Simulation summary

formula	symmetry	system	method	remark	result
Mn6GeSi	Pm-3	-	DFT-r2SCAN	doubtful: the run may have ended in a false, metastable or unconverged electronic or spin state	magnetic moment per atom 1.30 Bohr magnetons per atom
hexagonal Y2RuIn3	P63/mmc	(10-10) surface plane, 10.0 Å slab	DFT (LDA)	-	work function 3.63 eV
La2Au4ZnGa3	C222	Zr substituting for La, 1 in 6	DFT-HSE06	-	DOS near E_F (about ±0.4 eV) 0.442 states/eV per atom
orthorhombic Sc3InN4	Cmmm	-	HSEsol	-	theoretical largest spacing between adjacent energy levels near the Fermi level 1.721 eV; theoretical energy gap between occupied and unoccupied states 1.721 eV
tetragonal Nb14WFe	P4/mmm	neutral Nb vacancy (V_Nb) (site 4 of 5), supercell size: 32 atoms, reference: pure elements	MACE-MPA-0 (machine-learned potential)	-	energy of formation 2.86 eV
monoclinic LaY3Co2In2	Cm	-	vdW-DF2	-	DOS near E_F (about ±0.4 eV) 0.772 states/eV per atom
tetragonal BeZnSe2	P-4m2	S replacing Se (S_Se), 1-in-16 replacement	PET-OMat-S (machine-learned potential)	-	substitution energy E_sub -0.30 eV
monoclinic Mg8Si3GeO16	Pm	-	OFR2	doubtful: it includes the strain energy of another functional's geometry	formation energy -2.74 eV per atom
monoclinic AlIn7P2Sb6	Pm	-	DFT-PBEsol	-	mean atomic volume 31.4 Å³ per atom
orthorhombic GaSBr	Pmn21	freestanding sheet, 2-layer	PBEsol+D3(BJ)	-	valence band maximum below the vacuum level 6.56 eV
hexagonal Sc2SbBi	P63/mmc	P replacing Sb (P_Sb), x_P = 12.5%	optB86b-vdW	-	DOS near E_F (about ±0.4 eV) 0.310 states/eV per atom
tetragonal Mg2Pt9Ga	P4/mmm	neutral Pt vacancy (V_Pt) (site 3 of 4), 24-atom supercell	DFT-r2SCAN	-	DOS near E_F (about ±0.4 eV) 0.708 states/eV per atom
monoclinic ZnN2F2	C2/m	-	r2SCAN+D3(BJ)	-	cell parameter a 5.481 Å; unit-cell parameter b 3.165 Å; unit-cell parameter c 7.948 Å
MgPtGa3	I4mm	(100) surface, 5.7 Å film	WC	-	work function 4.05 eV
triclinic La5Lu3Si8O28	P1	-	DFT-PBEsol	-	bulk modulus K 136 GPa
hexagonal Mg14CuBi	P-6m2	Al replacing Mg (Al_Mg) (next to 12 Mg), x_Al = 2.38%	DFT-PBEsol	-	DOS near E_F (about ±0.4 eV) 0.385 states/eV per atom